First-principles data

compound; symmetry; functional; computed energy band gap [eV]
ordered In0.5Ga0.5AlPN; Pm, No. 6; DFT (LDA); 0.0